compound & symmetry & system & functional & remark & surface energy σ [J m⁻²] & experiment \\
\hline
bridgmanite (MgSiO$_3$) & - & (001) facet, d$_{slab}$ = 4.8 Å & PBEsol & doubtful: it includes the strain energy of another functional's geometry & 1.52 & - \\
C40 TaSi2 & P6422 & (0001) surface, 11.0 Å film & LDA & doubtful: it includes the strain energy of another functional's geometry & 2.75 & - \\
PdAuSn8 & C222 & (010) surface, 5.8 Å film & PBEsol & - & 0.39 & - \\
(100)-oriented B31 NiSi surface & - & d$_{slab}$ = 10.2 Å & r2SCAN+rVV10 & - & 2.60 & - \\
(100)-oriented PdNiGe$_2$ surface & Pmn2$_1$, #31 & d$_{slab}$ = 7.0 Å & PBE & doubtful: it includes the strain energy of another functional's geometry & 1.22 & - \\
(0001)-oriented NiSi$_2$ surface & P$\bar{3}$m1, #164 & d$_{slab}$ = 10.6 Å & revPBE & doubtful: it includes the strain energy of another functional's geometry & 1.25 & - \\
(11$\bar{2}$0)-oriented ScVC$_2$ surface & R$\bar{3}$m, #166 & d$_{slab}$ = 9.2 Å & PET-OMat-S (machine-learned potential) & - & 2.20 & - \\
VRuO4 & P21/c & (010) surface, 4.7 Å film & SevenNet-0 (machine-learned potential) & - & 0.98 & - \\
(010)-oriented MgGeP$_2$ surface & Pna2$_1$, #33 & d$_{slab}$ = 4.1 Å & PBE & - & 0.53 & - \\
(110)-oriented CrTaO$_4$ surface & I4$_1$md, #109 & d$_{slab}$ = 7.0 Å & PET-OMat-S (machine-learned potential) & - & 1.19 & - \\
(010)-oriented InGaAlAs$_3$ surface & Imm2, #44 & d$_{slab}$ = 4.2 Å & LDA & doubtful: it includes the strain energy of another functional's geometry & 0.65 & - \\
CuSe2 & Pnnm & (100) surface, 12.4 Å film & LDA & - & 0.65 & - \\
In4AlSb5 & Cm & (010) surface, 9.1 Å film & SevenNet-l3i5 (machine-learned potential) & - & 0.31 & - \\
(111)-oriented L12 Fe$_3$Ni surface & - & d$_{slab}$ = 6.1 Å & MACE-MPA-0 (machine-learned potential) & - & 2.10 & - \\
(11$\bar{2}$0)-oriented InGa$_4$Sb$_5$ surface & R3m, #160 & d$_{slab}$ = 6.6 Å & PBEsol & - & 0.53 & - \\
(100)-oriented CoAgSn$_2$ surface & Pmn2$_1$, #31 & d$_{slab}$ = 5.8 Å & r²SCAN & doubtful: it includes the strain energy of another functional's geometry & 0.86 & - \\
(100)-oriented NbVAsP surface & Imm2, #44 & d$_{slab}$ = 8.3 Å & SevenNet-0 (machine-learned potential) & - & 1.61 & - \\
(0001)-oriented hcp Ni surface & - & d$_{slab}$ = 14.1 Å & MEAM (force field) & - & 1.55 & Ni (Fm-3m): mean surface energy 1.81 J/m² (solid at melting point) \\
(11$\bar{2}$0)-oriented hexagonal WO$_3$ surface & P6/mmm, #191 & d$_{slab}$ = 8.6 Å & PBEsol & doubtful: the cells may differ in a second way, such as a distortion that only some of them made, so their differences needn't come from the stated change & 1.27 & - \\
(001)-oriented CeFeNiSi surface & Cmcm, #63 & d$_{slab}$ = 6.0 Å & PET-OMat-S (machine-learned potential) & - & 1.68 & - \\
(010)-oriented PtCu$_3$ surface & C2/m, #12 & d$_{slab}$ = 8.1 Å & MEAM (force field) & - & 1.71 & - \\
(001)-oriented rock salt NaCl surface & Fm$\bar{3}$m, #225 & d$_{slab}$ = 11.2 Å & PBEsol & - & 0.17 & surface energy 0.3 J/m² ((001) face, extrapolated to 0 K, cleavage or contact angle) \\
(111)-oriented Ca$_2$OsH$_6$ surface & Fm$\bar{3}$m, #225 & d$_{slab}$ = 16.5 Å & r²SCAN & doubtful: it includes the strain energy of another functional's geometry & 0.60 & - \\
(0001)-oriented β-Si$_3$N$_4$ surface & - & d$_{slab}$ = 7.3 Å & PET-MAD-S 1.6 (machine-learned potential) & - & 3.00 & Si3N4 (phase not stated): mean surface energy 1.8 J/m² (clean powder) \\